Sc3InGa2N6 (space group C2/m) was studied in r2SCAN (remark: doubtful: it includes the strain energy of another functional's geometry), where its ΔE_mix vs. R-3m ScInN2 and R-3m ScGaN2 equals 24.01 meV/atom.